DFT results

MnOsSi2 (P21), at 12 GPa by DFT-r2SCAN -> calculated electronic band gap 0.00 eV
tetragonal barium titanate by DFT-HSE06 -> calculated electronic band gap 3.31 eV; vs lab value: band gap 3.1 eV (single crystal)
ScCuP2Se6 (P-31c) by rev-vdW-DF2 -> calculated electronic band gap 0.69 eV
rhombohedral rubidium lead trichloride (RbPbCl$_3$) (R-3), -0.8% biaxial strain in the (11-20) plane by DFT-HSE06 -> calculated electronic band gap 4.62 eV
orthorhombic FeMnGe (Pmmn), at 8 GPa by DFT-HSE06 -> calculated electronic band gap 0.00 eV
cubic MnKRbF$_6$ (F-43m), spins up-up-down-down by Hartree-Fock -> calculated electronic band gap 15.61 eV
monoclinic Mo$_2$W$_2$Se$_3$Te$_5$ (Cm), at 4 GPa by GW (G0W0 from r2SCAN) -> calculated electronic band gap 0.89 eV
ZrSPo (Pnma), +3% uniaxial strain along [100] by DFT (LDA) -> calculated electronic band gap 0.00 eV